Simulation summary

1. gaseous Cr(CO)5(SMe2)⁻, doublet, in loosely held pieces, anion of: pentacarbonyl(dimethyl sulfide)chromium: ωB97X-D3(BJ) Hirshfeld charge on the Cr atom 0.14 e, Hirshfeld spin population on the Cr atom 0.31
2. gaseous Cr(CO)4(N2), name: tetracarbonyl(dinitrogen)chromium: ωB97X-D3(BJ) Hirshfeld charge on the Cr atom 0.29 e, least positive Hirshfeld charge on one carbonyl ligand -0.13 e, most positive Hirshfeld charge on one carbonyl ligand -0.06 e, Hirshfeld charge on the dinitrogen ligand 0.05 e